cubic La3Cu3Sb4 [I-43d] (pressure: 2 GPa) was studied in HSE06 hybrid DFT, where its onset of strong absorption (10 per μm) equals 1.360 eV, its reflectance at 589 nm equals 54.94 %, its refractive index at 589 nm equals 4.645, its extinction coefficient at 589 nm equals 3.060, its refractive index at 193 nm equals 1.257 and its extinction coefficient at 193 nm equals 2.509. tetragonal SrPO3 [I4/mmm] was studied in HSE06 hybrid DFT, where its onset of strong absorption (10 per μm) equals 3.476 eV, its reflectance at 589 nm equals 16.85 %, its refractive index at 589 nm equals 2.393, its extinction coefficient at 589 nm equals 0.000, its refractive index at 193 nm equals 1.608 and its extinction coefficient at 193 nm equals 0.631.